First-principles data

GdScSi [I4/mmm] by DFT-r2SCAN => interband ε2 (0.5 eV) 18, interband ε2 (0.75 eV) 17, interband ε2 (1 eV) 16, interband ε2 (1.25 eV) 15, interband ε2 (1.5 eV) 18, interband ε2 (2 eV) 20
Sb(SO4)2 [P-3m1] by r2SCAN+rVV10 => interband ε2 (0.5 eV) 0.00, interband ε2 (0.75 eV) 0.00, interband ε2 (1 eV) 0.00, interband ε2 (1.25 eV) 0.00, interband ε2 (1.5 eV) 0.00, interband ε2 (2 eV) 1.0
Au2SbSe [Cm] by DFT-r2SCAN => interband ε2 (3 eV) 15, interband ε2 (5 eV) 7.6
CaGa3 [P63/mmc] by DFT-r2SCAN => interband ε2 (0.5 eV) 77, interband ε2 (0.75 eV) 45, interband ε2 (1 eV) 37, interband ε2 (1.25 eV) 31, interband ε2 (1.5 eV) 31, interband ε2 (2 eV) 27
Pd2Pt3Al2 [C2/m] by DFT-r2SCAN => interband ε2 (0.5 eV) 67, interband ε2 (0.75 eV) 47, interband ε2 (1 eV) 36, interband ε2 (1.25 eV) 28, interband ε2 (1.5 eV) 24, interband ε2 (2 eV) 21
MgIn2Ga9 [P4/mmm] by DFT-r2SCAN => interband ε2 (3 eV) 6.8, interband ε2 (5 eV) 1.7
ZrTiAs2 [P-6m2] by DFT-r2SCAN => interband ε2 (0.5 eV) 56, interband ε2 (0.75 eV) 45, interband ε2 (1 eV) 36, interband ε2 (1.25 eV) 32, interband ε2 (1.5 eV) 24, interband ε2 (2 eV) 14
Ba2ZnSn [P21/m] by DFT-r2SCAN => interband ε2 (3 eV) 8.6, interband ε2 (5 eV) 4.6
La6Mg23Te [Fm-3m] by DFT-r2SCAN => interband ε2 (3 eV) 9.1, interband ε2 (5 eV) 3.1
Sc5Pd4Cu [P4/mmm] by DFT-r2SCAN => interband ε2 (3 eV) 4.8, interband ε2 (5 eV) 13
SrAg2GeTe4 [I222] by r2SCAN+rVV10 => interband ε2 (0.5 eV) 2.8, interband ε2 (0.75 eV) 1.4, interband ε2 (1 eV) 1.3, interband ε2 (1.25 eV) 1.7, interband ε2 (1.5 eV) 2.2, interband ε2 (2 eV) 5.2
Ba3Rh4Ga4 [I-43m] by DFT-r2SCAN => interband ε2 (3 eV) 13, interband ε2 (5 eV) 5.8